Calculated properties

compound; symmetry; system; method; result
CdCa4O5; C2/m, #12; -; DFT (r2SCAN); "shear modulus 74 GPa; Young's modulus 184 GPa"
Sn2MnLu2(001) surface; C2/m, #12; -; DFT (r2SCAN); work function 3.9 eV
DyThNi4; Pmmm; -; DFT (r2SCAN); "shear modulus 17 GPa; Young's modulus 47 GPa"
Mg2CdZnS4; Pmn21; -; r²SCAN+rVV10; formation energy -1.3 eV/atom
MgBa2Te3; Pnma, #62; compare: mixture; DFT-PBEsol; "volume in PBEsol 36.04 Å³ per atom; formation energy in PBEsol -1.485 eV per atom"
Ta2ZrC2(11-1) surface; C2/c, #15; -; DFT (r2SCAN); surface energy 2.4 J/m2
Rh3PuB2; P6/mmm, #191; -; DFT (r2SCAN); calculated band gap 0.0 eV
AlPt4Fe3; P4/mmm, #123; -; DFT (r2SCAN); "largest atomic moment 3.33 μB; magnetisation 1.12 T; size of the spin polarisation at Fermi level 58 %; lead of parallel spins over the best other order 30.1 meV per magnetic atom"